Computed values

crystal  space group  case  method  remark  lowest stable charge [e]
ordered Hf0.5Zr0.5O2  Pc  Y atom occupying a Hf lattice site neighboring an Al atom occupying a Zr lattice site, alloy in an ordered configuration  HSE06  shallow levels aren't counted  -2
c-BN  -  B vacancy neighboring a C atom occupying a N lattice site  HSE06  C_N–v_B(-3) may not be converged; C_N–v_B can rearrange into a lower defect; shallow levels aren't counted  -3
α-Al2O3  -  Al vacancy neighboring a C atom occupying an Al lattice site  HSE06  the host may rearrange around C_Al–v_Al(-7); C_Al–v_Al(-7) may not be converged; shallow levels aren't counted  -7
rutile GeO2  -  N atom occupying an O lattice site neighboring a F atom occupying an O lattice site  HSE06  shallow levels aren't counted  0
β-Si3N4  -  O atom occupying a N lattice site neighboring an Al atom occupying a Si lattice site  HSE06  the host may rearrange around Al_Si–O_N(-2); shallow levels aren't counted  -2
monoclinic HfO2  -  Sr atom occupying a Hf lattice site neighboring a S atom occupying an O lattice site  HSE06  shallow levels aren't counted  -2
β-Ga2O3  C2/m  S on O's site next to interstitial H  HSE06  shallow levels aren't counted  1
bixbyite In2O3  Ia-3  F interstitial defect neighboring a C atom occupying an O lattice site  HSE06  C_O–F_i(+2) can rearrange into a lower defect; shallow levels aren't counted  2
quartz (SiO2)  P3_221  Zr atom occupying a Si lattice site neighboring a S atom occupying an O lattice site  HSE06  some electrons of S_O–Zr_Si(-2) may be the host's own; shallow levels aren't counted  -2
Si  -  Cl interstitial defect neighboring a substitutional Sb atom  HSE06  shallow levels aren't counted  0
m-ZrO2  -  Al atom occupying a Zr lattice site  HSE06  shallow levels aren't counted  -1
anatase TiO2  I41/amd  Al on Ti's site next to Nb on Ti's site  HSE06  shallow levels aren't counted  0